Calculated properties

NbWAl6 [No. 65], Zn at the Al position (Zn_Al) (site 1 of 3), sublattice concentration 1/24; PBE+rVV10L (remark: doubtful: it includes the strain energy of another functional's geometry); substitutional energy: -0.18 eV